1. threefold-coordinated N with a dangling bond (bonded to three Ga) near Si₃N₄/GaN interfaces on polar GaN faces, 0.8 Å into the GaN from interface 2, the N face, (000-1), of GaN against Si3N4, total charge 0, reaction: N-H → bare N + H on a nearby anion: HSE06 + transition-state theory with a kT/h prefactor (remark: one path at one site in one model; not checked against measurements) log10 of the zero-point-corrected forward rate per second (at 125 °C) 4.7, log10 of the zero-point-corrected forward rate per second (at 400 °C) 8.3, log10 of the zero-point-corrected reverse rate per second (at 125 °C) 6.3, log10 of the zero-point-corrected reverse rate per second (at 400 °C) 9.2
2. N dangling bond bonded to two Si, close to the interface of Si₃N₄ on (001) Si, 0.1 Å into the Si from interface 2, total charge +1, reaction: N-H → bare N + H in a nearby bond: r²SCAN + transition-state theory with a kT/h prefactor (remark: one path at one site in one model; a carrier stays in the bands, so the reacting atoms have another charge; not checked against measurements) log10 of the zero-point-corrected forward rate per second (at 125 °C) -16.4, log10 of the zero-point-corrected forward rate per second (at 400 °C) -4.2
3. O vacancy near the amorphous-Al₂O₃/bixbyite-In₂O₃(001) interface, 1.9 Å into the amorphous Al2O3 from interface 1, total charge +2, reaction: H in the O vacancy + H on a nearby anion → the vacancy + H2: HSE06 + transition-state theory with a kT/h prefactor (remark: one path at one site in one model; not checked against measurements) log10 of the zero-point-corrected forward rate per second (at 125 °C) -5.8, log10 of the zero-point-corrected forward rate per second (at 400 °C) 2.1, log10 of the zero-point-corrected reverse rate per second (at 125 °C) 5.7, log10 of the zero-point-corrected reverse rate per second (at 400 °C) 8.9
4. an O vacancy near the interface of Hf0.5Zr0.5O2/SiO2 on Si(001), 0.1 Å into the amorphous Hf0.5Zr0.5O2 from interface 2, the first interface of SiO2 with Hf0.5Zr0.5O2, total charge +1, reaction: H in the O vacancy → the vacancy + H on a nearby anion: HISS + transition-state theory with a kT/h prefactor (remark: one path at one site in one model; not checked against measurements) log10 of the zero-point-corrected forward rate per second (at 125 °C) -12.3, log10 of the zero-point-corrected forward rate per second (at 400 °C) -1.8
5. a Si dangling bond (backed by three O) near the interface of SiO2 on Si0.75Ge0.25(001) strained to Si, 3.6 Å into the amorphous SiO2 from interface 2, total charge 0, reaction: Si-H + HCl → Si-Cl + H2: HISS + transition-state theory with a kT/h prefactor (remark: one path at one site in one model; not checked against measurements) log10 of the zero-point-corrected forward rate per second (at 125 °C) -9.5, log10 of the zero-point-corrected forward rate per second (at 400 °C) -0.1, log10 of the zero-point-corrected reverse rate per second (at 125 °C) -15.4, log10 of the zero-point-corrected reverse rate per second (at 400 °C) -3.6
6. Si dangling bond bonded to two Si atoms and one Ge atom near the interface of a HfO₂/SiO₂ gate stack on strained Si₀.₅Ge₀.₅(001), Si₀.₅Ge₀.₅ at the in-plane lattice constant of Si, 0.6 Å into the Si0.5Ge0.5 from interface 4, the lower (001) face of Si0.5Ge0.5 against SiO2, total charge 0, reaction: Si• + H2 → Si-H + H: HISS + transition-state theory with a kT/h prefactor (remark: one path at one site in one model; the released atom ends up bonded, not free; more than one step, with one saddle converged; the same calculation in HSE06 missed its lab check) log10 of the zero-point-corrected forward rate per second (at 125 °C) 1.3, log10 of the zero-point-corrected forward rate per second (at 400 °C) 6.3
7. a Si dangling bond (backed by two N and one O) near the interface of Si4O5N2 on Si(001), 4.1 Å into the amorphous Si4O5N2 from interface 1, total charge 0, reaction: Si-Cl + H2O → Si-OH + HCl: HISS + transition-state theory with a kT/h prefactor (remark: one path at one site in one model; an end point may not be fully relaxed; the path dips below its start; not checked against measurements) log10 of the zero-point-corrected forward rate per second (at 125 °C) 3.6, log10 of the zero-point-corrected forward rate per second (at 400 °C) 7.6
8. normal Ge-Ge bond near the interface between Ge(001) and GeO₂, 1.1 Å into the Ge from interface 1, total charge 0, reaction: Ge-Ge + H2 → Ge-H + H-Ge: r²SCAN+rVV10 + transition-state theory with a kT/h prefactor (remark: one path at one site in one model; the reactants have a lower arrangement; not checked against measurements) log10 of the zero-point-corrected forward rate per second (at 125 °C) -12.6, log10 of the zero-point-corrected forward rate per second (at 400 °C) -2.0